Simulation summary

* Nb2RuIr [I4/mmm]: PBE magnetic moment 0.00 μB/atom
* Ti2Ga3 [P4/m]: PBE magnetic moment 0.00 μB/atom
* LaBSe3 [Pna21]: PBE magnetic moment 0.00 μB/atom
* Cd2F [P-3m1]: HSE06 magnetic moment 0.00 μB/atom